Computed values

## Al2O3 on As-terminated In0.5Ga0.5As(001), As atom (bonded to 1 O at 2.00 Å, 1 Ga at 2.51 Å and 1 In at 2.70 Å; bonded to the added O; 1.1 Å into the In0.5Ga0.5As from the interface) at an As dangling bond (backed by one Al, one Ga and one In) with added OH (charge 0; 0.6 Å into the In0.5Ga0.5As from the interface) in a stack
HSE06 ΔSCF results
remark: atoms' shifts narrowly missed their lab check; one small model of the interface; the alloy is an ordered stand-in
As 3d chemical shift relative to the same atom in the absence of the defect: 0.39 eV